GaInY2O6 (space group P-6m2, hexagonal) was studied in DFT-PBEsol, where its unit-cell parameter a equals 3.590 Å, its cell length c equals 11.81 Å, its ρ equals 5.776 g/cm^3, its average nearest-neighbor distance equals 2.059 Å, its shortest Y–neighbor distance in the first coordination shell equals 2.274 Å and its d_max from Y to its first coordination shell equals 2.295 Å.
Within PBE+D3(BJ), Sn3S2Se4 (space group C2/m, monoclinic) (C2/m chemical order, 56% hetero-pairs) is found to have a computed Eg^dir of 0.804 eV.
Within PBE+D3(BJ), sinoite (disilicon dinitride oxide) (biaxial ε∥ = +2%, (100) plane) is found to have a total energy per atom referenced to zero strain of 7.596 meV/atom and a half-trace of the in-plane stress tensor (compression negative) of 5.155 GPa.
CdPbI4 (space group P3m1, trigonal) (biaxial ε∥ = +3.6%, (0001) plane) was studied in r²SCAN+rVV10, where its total energy per atom referenced to zero strain equals 11.70 meV/atom and its half-trace of the in-plane stress tensor (compression negative) equals 1.280 GPa.
In2AlSb3 (space group P3m1) was studied in DFT (r2SCAN), where its average volume per atom equals 33.2 Å^3/atom.
AlBN2 (space group P-6m2) was studied in hybrid DFT (HSE06), where its computed Eg^dir equals 3.627 eV.
Within GLLB-SC, sodium germanate (space group Cmc21, orthorhombic) (+3% biaxial strain in (001), no Poisson relaxation) is found to have a computed bandgap of 6.41 eV.
Within PET-OMAD-S (machine-learned potential), NbWSi4 (space group Cmmm, orthorhombic) (remark: without LO-TO splitting) is found to have a top zone-centre optical mode of 372 1/cm.